Compound	Symmetry	Method	Remark	Pugh's ratio B/G	vl [km s⁻¹]	Shear sound velocity [km s⁻¹]	Average acoustic velocity [km s⁻¹]	Debye temperature θD [K]	Minimum lattice thermal conductivity [W/mK]
tetragonal Sr₄PdPt	P4/mmm, tetragonal	r2SCAN	metallic, and in good metals electrons carry most of the heat	2.61	3.07	1.55	1.73	160	0.33
cubic Ba₄SiAs₄	P4̄3n, cubic	r2SCAN+rVV10	-	1.88	3.81	2.12	2.36	220	0.44
TiNb5C6	C2/m	r2SCAN	metallic, and in good metals electrons carry most of the heat	1.43	8.97	5.40	5.97	797	2.2
ZrTaFe	Imma	r2SCAN	metallic, and in good metals electrons carry most of the heat	2.35	4.72	2.46	2.75	316	0.80
beta-antimony dioxide	-	r2SCAN	-	1.38	5.54	3.36	3.72	472	1.2
monoclinic NaLiZn₃O₄	Cm, monoclinic	r2SCAN	-	2.33	5.62	2.94	3.28	435	1.3
monoclinic Ca₂Ru₂Ga₃	C2/m, monoclinic	r2SCAN	metallic, and in good metals electrons carry most of the heat	2.17	4.59	2.45	2.74	302	0.72
orthorhombic Sr₂Ag₃	Cmcm, orthorhombic	r2SCAN	metallic, and in good metals electrons carry most of the heat	2.40	3.09	1.60	1.79	174	0.37
tetragonal Ni₂PtIn	P4/mmm, tetragonal	r2SCAN	metallic, and in good metals electrons carry most of the heat	2.41	4.74	2.45	2.74	339	0.93
Sr2Zn4Sn3Bi	P-4m2	r2SCAN	metallic, and in good metals electrons carry most of the heat	2.66	3.39	1.70	1.90	193	0.44
monoclinic Ca₃CoIrO₆	C2/c, monoclinic	r2SCAN+U	-	2.53	5.76	2.93	3.28	427	1.2
tetragonal CrPd₂Au	P4/mmm, tetragonal	r2SCAN	metallic, and in good metals electrons carry most of the heat	2.75	4.37	2.16	2.43	290	0.78